Calculated properties

## a-InGaZnO₄ (low density, 5.53 g/cc), In atom (bonded to 6 O at 2.08 to 2.60 Å), undefected host, quenched structure no. 3
HSE06 on r2SCAN geometries results
remark: such values missed their lab check, which had only other elements; a learned potential made the glass
indium-115 quadrupolar coupling C_Q: 151 MHz